DFT results

At the HSEsol level, ordered Sn₀.₅Si₀.₄Ge₀.₁ (space group No. 8) (remark: doubtful: it includes the strain energy of another functional's geometry) shows an excess enthalpy over a mechanical mixture of Cm SnGe and Cm SnSi of 6.533 meV atom⁻¹.
According to AM05, ordered Sn₀.₅Si₀.₃Ge₀.₂ (space group No. 8) (remark: doubtful: it includes the strain energy of another functional's geometry) has an excess enthalpy over a mechanical mixture of Cm SnGe and Cm SnSi of 9.116 meV atom⁻¹.